Simulation summary

a free-standing (101) film of 6 cation layers cut from tetragonal (P42/nmc) Hf0.5Zr0.5O2 (indexed on a 3.6 × 3.6 × 5.2 Å cell, Hf and Zr in alternate planes, with 2 H2O taken up on each face, doped with 2 N for O and 1 O vacancy per 45 Å² cell, dopants in the second cation layer at the face with the higher vacuum level before doping) was studied in r²SCAN+rVV10 (remark: not checked against measurements; includes a lasting rearrangement of the host; sensitive to the arrangement of H), where its mean doping-induced bond-vector change in cation layer 1 from the face with the higher pre-doping vacuum level equals 0.57 Å, its mean doping-induced bond-vector change in cation layer 2 from the face with the higher pre-doping vacuum level equals 0.51 Å, its mean doping-induced bond-vector change in cation layer 3 from the face with the higher pre-doping vacuum level equals 0.14 Å, its mean doping-induced bond-vector change in cation layer 4 from the face with the higher pre-doping vacuum level equals 0.04 Å, its mean doping-induced bond-vector change in cation layer 5 from the face with the higher pre-doping vacuum level equals 0.01 Å and its mean doping-induced bond-vector change in cation layer 6 from the face with the higher pre-doping vacuum level equals 0.01 Å.
Within r²SCAN+rVV10, an M-phase (P21/c) HfO2 (001) film with 6 layers of metal ions and vacuum on both sides (2×1 cell, bare, doped with 2 N for O and 1 O vacancy per 53 Å² cell, dopants in the middle layers) (remark: not checked against measurements) is found to have a mean Δ bond vector, doped vs undoped, cation layer 1 from the surface, symmetrized over both faces of 0.04 Å, a mean Δ bond vector, doped vs undoped, cation layer 2 from the surface, symmetrized over both faces of 0.07 Å and a mean Δ bond vector, doped vs undoped, cation layer 3 from the surface, symmetrized over both faces of 0.25 Å.
Within r²SCAN+rVV10, a substrate-free HfO2 film with a thickness of 6 cation layers, cut parallel to the (111) plane of the polar Pca21 crystal (polar axis c, with 1 × (OH⁻ added on the positive face and H⁺ added on the negative face), doped with 1 Si for Hf per 45 Å² cell, dopants in the middle layers) (remark: not checked against measurements) is found to have a mean change on doping in the bond vectors of cation layer 1, counted from the polarization's positive face of 0.01 Å, a mean change on doping in the bond vectors of cation layer 2, counted from the polarization's positive face of 0.03 Å, a mean change on doping in the bond vectors of cation layer 3, counted from the polarization's positive face of 0.11 Å, a mean change on doping in the bond vectors of cation layer 4, counted from the polarization's positive face of 0.32 Å, a mean change on doping in the bond vectors of cation layer 5, counted from the polarization's positive face of 0.14 Å and a mean change on doping in the bond vectors of cation layer 6, counted from the polarization's positive face of 0.03 Å.
an M-phase (P21/c) HfO2 (001) film with 6 layers of metal ions and vacuum on both sides (2×1 cell, bare, 1 Nb on Hf sites and 1 N on O sites per 53 Å² cell, dopants in the second cation layer) was studied in r²SCAN+rVV10 (remark: not checked against measurements), where its average bond-vector change from doping in cation layer 1, counting from the doped side equals 0.05 Å, its average bond-vector change from doping in cation layer 2, counting from the doped side equals 0.09 Å, its average bond-vector change from doping in cation layer 3, counting from the doped side equals 0.04 Å, its average bond-vector change from doping in cation layer 4, counting from the doped side equals 0.01 Å, its average bond-vector change from doping in cation layer 5, counting from the doped side equals 0.01 Å and its average bond-vector change from doping in cation layer 6, counting from the doped side equals 0.00 Å.
a substrate-free HfO2 film with a thickness of 6 cation layers, cut parallel to the (100) plane of the polar Pca21 crystal (P ∥ c, bare 1×2 slab cell, 2 In-for-Hf substitution(s) and 1 O vacancy per 51 Å², dopants mid-film) was studied in r²SCAN+rVV10 (remark: not checked against measurements; the doped film is only metastable), where its mean Δ bond vector, doped vs undoped, cation layer 1 from the surface, symmetrized over both faces equals 0.19 Å, its mean Δ bond vector, doped vs undoped, cation layer 2 from the surface, symmetrized over both faces equals 0.22 Å and its mean Δ bond vector, doped vs undoped, cation layer 3 from the surface, symmetrized over both faces equals 0.20 Å.
Within r²SCAN+rVV10, an M-phase (P21/c) Hf0.5Zr0.5O2 (-111) film with 6 layers of metal ions and vacuum on both sides (Mg-doped on Hf sites, 1 Mg and 1 O vacancy per 44 Å² cell, Hf and Zr alternating by plane, bare, dopants in the second cation layer) (remark: not checked against measurements; includes a move of the O vacancy to the surface) is found to have an average bond-vector change from doping in cation layer 1, counting from the doped side of 0.81 Å, an average bond-vector change from doping in cation layer 2, counting from the doped side of 0.34 Å, an average bond-vector change from doping in cation layer 3, counting from the doped side of 0.15 Å, an average bond-vector change from doping in cation layer 4, counting from the doped side of 0.07 Å, an average bond-vector change from doping in cation layer 5, counting from the doped side of 0.04 Å and an average bond-vector change from doping in cation layer 6, counting from the doped side of 0.03 Å.
Within r²SCAN+rVV10, a substrate-free Hf0.5Zr0.5O2 film 6 cation layers thick, cut parallel to the (101) plane of the tetragonal P42/nmc crystal (indices on a 3.6×3.6×5.2 Å cell, alternating Hf and Zr planes, no adsorbates, 1 Ca substituting Hf plus 1 O vacancy per 45 Å² supercell, dopants in the mid-film layers) (remark: not checked against measurements; the doped film is only metastable) is found to have a mean Δ bond vector, doped vs undoped, cation layer 1 from the surface, symmetrized over both faces of 0.21 Å, a mean Δ bond vector, doped vs undoped, cation layer 2 from the surface, symmetrized over both faces of 0.29 Å and a mean Δ bond vector, doped vs undoped, cation layer 3 from the surface, symmetrized over both faces of 0.27 Å.
Within r²SCAN+rVV10, a free-standing (111) film of 6 cation layers cut from polar orthorhombic (Pca21) Hf0.5Zr0.5O2 (polar axis c, Hf and Zr in alternate planes, 1×2 cell, with 2 × (OH⁻ added on the positive face and H⁺ added on the negative face), doped with 2 La for Hf and 1 O vacancy per 91 Å² cell, dopants in the middle layers) (remark: not checked against measurements) is found to have a mean change on doping in the bond vectors of cation layer 1, counted from the polarization's positive face of 0.03 Å, a mean change on doping in the bond vectors of cation layer 2, counted from the polarization's positive face of 0.06 Å, a mean change on doping in the bond vectors of cation layer 3, counted from the polarization's positive face of 0.21 Å, a mean change on doping in the bond vectors of cation layer 4, counted from the polarization's positive face of 0.23 Å, a mean change on doping in the bond vectors of cation layer 5, counted from the polarization's positive face of 0.06 Å and a mean change on doping in the bond vectors of cation layer 6, counted from the polarization's positive face of 0.02 Å.
a free-standing (001) film of 6 cation layers cut from polar orthorhombic (Pca21) HfO2 (polar axis c, 1×2 cell, with 2 × (OH⁻ added on the positive face and H⁺ added on the negative face), doped with 1 Ca for Hf and 1 O vacancy per 52 Å² cell, dopants in the outermost cation layer at the polarization's negative face) was studied in r²SCAN+rVV10 (remark: not checked against measurements), where its mean change on doping in the bond vectors of cation layer 1, counted from the polarization's positive face equals 0.00 Å, its mean change on doping in the bond vectors of cation layer 2, counted from the polarization's positive face equals 0.01 Å, its mean change on doping in the bond vectors of cation layer 3, counted from the polarization's positive face equals 0.02 Å, its mean change on doping in the bond vectors of cation layer 4, counted from the polarization's positive face equals 0.06 Å, its mean change on doping in the bond vectors of cation layer 5, counted from the polarization's positive face equals 0.28 Å and its mean change on doping in the bond vectors of cation layer 6, counted from the polarization's positive face equals 0.65 Å.
Within r²SCAN+rVV10, a free-standing La2O3 (0001) thin film of 6 cation layers (hexagonal, P-3m1) (indices on the 3.9×3.9×6.1 Å cell, (2×2) cell, no passivation, 2 Sr_La and 1 V_O per 53 Å² supercell, dopants directly beneath the surface cation layer) (remark: not checked against measurements) is found to have an average bond-vector change from doping in cation layer 1, counting from the doped side of 0.16 Å, an average bond-vector change from doping in cation layer 2, counting from the doped side of 0.45 Å, an average bond-vector change from doping in cation layer 3, counting from the doped side of 0.26 Å, an average bond-vector change from doping in cation layer 4, counting from the doped side of 0.05 Å, an average bond-vector change from doping in cation layer 5, counting from the doped side of 0.01 Å and an average bond-vector change from doping in cation layer 6, counting from the doped side of 0.01 Å.
an M-phase (P21/c) HfO2 (-111) film with 6 layers of metal ions and vacuum on both sides (La-doped on Hf sites in a 2×1 cell, 2 La and 1 O vacancy per 87 Å² cell, bare, dopants in the outermost cation layer) was studied in r²SCAN+rVV10 (remark: not checked against measurements), where its average bond-vector change from doping in cation layer 1, counting from the doped side equals 0.35 Å, its average bond-vector change from doping in cation layer 2, counting from the doped side equals 0.08 Å, its average bond-vector change from doping in cation layer 3, counting from the doped side equals 0.02 Å, its average bond-vector change from doping in cation layer 4, counting from the doped side equals 0.01 Å, its average bond-vector change from doping in cation layer 5, counting from the doped side equals 0.00 Å and its average bond-vector change from doping in cation layer 6, counting from the doped side equals 0.00 Å.
an M-phase (P21/c) Hf0.5Zr0.5O2 (-111) film with 6 layers of metal ions and vacuum on both sides (Hf and Zr in alternate planes, bare, doped with 1 Y for Hf and 1 interstitial H per 44 Å² cell, dopants in the second cation layer) was studied in r²SCAN+rVV10 (remark: not checked against measurements), where its average bond-vector change from doping in cation layer 1, counting from the doped side equals 0.05 Å, its average bond-vector change from doping in cation layer 2, counting from the doped side equals 0.13 Å, its average bond-vector change from doping in cation layer 3, counting from the doped side equals 0.08 Å, its average bond-vector change from doping in cation layer 4, counting from the doped side equals 0.03 Å, its average bond-vector change from doping in cation layer 5, counting from the doped side equals 0.01 Å and its average bond-vector change from doping in cation layer 6, counting from the doped side equals 0.00 Å.
Within r²SCAN+rVV10, an unsupported (001) nanosheet comprising 6 cationic layers of antipolar Pbca-ZrO2 (indexed on a 10.1 × 5.3 × 5.1 Å cell, bare, doped with 1 La for Zr and 1 interstitial H per 53 Å² cell, dopants in the middle layers) (remark: not checked against measurements) is found to have a mean Δ bond vector, doped vs undoped, cation layer 1 from the surface, symmetrized over both faces of 0.18 Å, a mean Δ bond vector, doped vs undoped, cation layer 2 from the surface, symmetrized over both faces of 0.17 Å and a mean Δ bond vector, doped vs undoped, cation layer 3 from the surface, symmetrized over both faces of 0.17 Å.
Within r²SCAN+rVV10, an M-phase (P21/c) HfO2 (111) film with 6 layers of metal ions and vacuum on both sides (2 Hf replaced by Al in the middle of the film, with 1 O vacancy, per 49 Å² cell, no adsorbates) (remark: not checked against measurements) is found to have a mean Δ bond vector, doped vs undoped, cation layer 1 from the surface, symmetrized over both faces of 0.04 Å, a mean Δ bond vector, doped vs undoped, cation layer 2 from the surface, symmetrized over both faces of 0.14 Å and a mean Δ bond vector, doped vs undoped, cation layer 3 from the surface, symmetrized over both faces of 0.27 Å.
Within r²SCAN+rVV10, a substrate-free HfO2 film with a thickness of 6 cation layers, cut parallel to the (100) plane of the polar Pca21 crystal (c-polar, 1×2 surface cell (51 Å²), clean faces, 1 Y_Hf + 1 H_i, both at the outermost cation layer) (remark: not checked against measurements; the doped film is only metastable) is found to have an average bond-vector change from doping in cation layer 1, counting from the doped side of 0.19 Å, an average bond-vector change from doping in cation layer 2, counting from the doped side of 0.08 Å, an average bond-vector change from doping in cation layer 3, counting from the doped side of 0.02 Å, an average bond-vector change from doping in cation layer 4, counting from the doped side of 0.00 Å, an average bond-vector change from doping in cation layer 5, counting from the doped side of 0.01 Å and an average bond-vector change from doping in cation layer 6, counting from the doped side of 0.00 Å.